{"compound": "HfO2(-111) (monoclinic, hydroxylated, 2.3 terminal OH nm⁻² + 2.3 bridging OH nm⁻²)", "system": "Hf atom (in C6H18HfN3O3; bonded to 3 N and O, and to 2 O of the surface) of the adsorbed product of the step O-Hf(NMe2)3* + O3 → O-Hf(NMe2)2(NMeCH2-OOOH)* (earlier: Hf(NMe2)4 binds at O-H and loses NMe2 as HNMe2), coverage 0.76 per nm²", "method": "r2SCAN ΔSCF on r2SCAN+rVV10 geometries", "remark": "not checked against measurements; the product may have lower forms; less sure for a transition metal in a compound", "shift of the Hf 4f7/2 core-electron binding energy (CEBE) from that of Hf bonded to 4 N in an isolated Hf(NMe2)4 molecule [eV]": 0.42, "initial-state part of the Hf 4f7/2 shift (relative to Hf bonded to 4 N in gaseous Hf(NMe2)4) [eV]": 1.31, "final-state (screening) part of the Hf 4f7/2 shift (relative to Hf bonded to 4 N in gaseous Hf(NMe2)4) [eV]": -0.89}
{"compound": "methyl-functionalized amorphous SiO2 (model of SiOCH) with 2.8 Si-CH3/nm² and 1.4 OH/nm²", "system": "(1,3-cyclohexadiene)(p-cymene)ruthenium adsorbed, 1.45 nm² cell", "method": "HSE06-D3(BJ)//r2SCAN+rVV10", "remark": "not checked against measurements; one patch of a glass that a learned potential made; the slab may have a lower form", "adsorption energy for molecular (undissociated) adsorption, negative if favorable [eV]": -1.02}
{"compound": "the gas-phase reaction TiCl3I → TiCl2I + Cl", "method": "a collision-limit estimate on r2SCAN-D4//PBE0-D3(BJ)", "remark": "not checked against measurements", "log10 of the upper limit to the high-pressure-limit rate constant (s⁻¹) at 200 °C": -27.3, "log10 of the upper limit to the high-pressure-limit rate constant (s⁻¹) at 300 °C": -19.5, "log10 of the upper limit to the high-pressure-limit rate constant (s⁻¹) at 400 °C": -14.1}
{"compound": "the reaction CCHCHCHCHC* → CCHCHCCHC* + H* on Ru(0001)", "method": "RPBE//rev-vdW-DF2", "transition-state energy relative to the adsorbed reactant [eV]": 0.64}
{"compound": "the gas-phase reaction Ga(tBu)3 → GaH(tBu)2 + Me2C=CH2", "method": "r2SCAN-D4//PBE0-D3(BJ)", "remark": "the same calculation in ωB97M-V missed its lab check", "enthalpy of activation, ΔH‡, at T = 298 K for one step [kJ/mol]": 125.5}
{"compound": "amorphous 1:4:1 indium-gallium-zinc oxide", "system": "O atom (bonded to 2 In, 1 Ga and 1 Zn at 2.07 to 2.25 Å), defect-free, quenched sample 1", "method": "HSE06 on r2SCAN geometries", "remark": "such values missed their lab check; a learned potential made the glass", "¹⁷O NMR quadrupolar coupling parameter C_Q [MHz]": -1.81}
{"compound": "iridium (Ir)", "space_group": "Fm-3m, No. 225", "system": "in shear on (001) along [110], other stresses relaxed", "method": "r2SCAN meta-GGA", "strain perpendicular to the slip plane at a shear strain of 1.4% [%]": 0.0, "strain perpendicular to the slip plane at a shear strain of 3.5% [%]": 0.2, "strain perpendicular to the slip plane at a shear strain of 7% [%]": 0.7}
{"compound": "Σ11 (441)/(-2-25)[1-10] asymmetric tilt grain boundary in CsCl-type IrAl", "method": "RPBE", "remark": "not checked against measurements", "interfacial energy of the grain boundary [J/m2]": 1.258}
{"compound": "β-Si3N4(0001) with 6.0 Cl and 6.0 NH per nm²", "system": "surface Si atom (bonded to 4 N; 3.2 Å below the surface's top heavy atom; one of 9 alike)", "method": "r2SCAN+rVV10", "minimum bond distance r_min(Si–N) [angstrom]": 1.70, "longest Si–N bond length [angstrom]": 1.74}
{"compound": "ytterbium-doped wurtzite GaN (33.3% of cation sites)", "system": "stress-free, one quasi-random Ga32Yb16N48 cell, single domain", "method": "DFT-LDA", "remark": "not checked against measurements", "elastic constant C11 [GPa]": 257, "elastic constant C12 [GPa]": 138, "elastic constant C13 [GPa]": 126, "elastic constant C33 [GPa]": 220, "elastic constant C44 [GPa]": 67}
{"compound": "rearranged configuration of the OH-covered amorphous InGaZnO4 surface after exchange of 6.9 OH groups per nm² for Cl", "system": "reaction OH(surface) + 1/2 Cl2(g) → Cl(surface) + 1/2 O2(g) + 1/2 H2(g), 1.16 nm² cell", "method": "r2SCAN+rVV10", "remark": "not checked against measurements; a rebuilt layer, which a real surface needn't reach; one patch of a glass that a learned potential made", "ΔE_r averaged over coverage from 0 to this value [eV]": 1.13}
{"compound": "bond-breaking step that turns adsorbed AlH(CH3)Br into adsorbed Al(CH3)Br plus hydrogen adatom on Al/Sc-terminated Al3Sc(111)", "method": "optB88-vdW//rev-vdW-DF2", "remark": "the same calculation in rev-vdW-DF2 missed its lab check", "transition-state energy relative to the adsorbed reactant [eV]": 0.02, "E_TS − E(gas-phase reactant) [eV]": -1.76}